rhombohedral CrMo2VO6 [R3], under an applied pressure of 8 GPa
functional: r2SCAN
change in cell volume: -2.742 %

trigonal Zn3Hg2MgS6 [P3m1], under an applied pressure of 2 GPa
functional: HSE06
change in cell volume: -2.858 %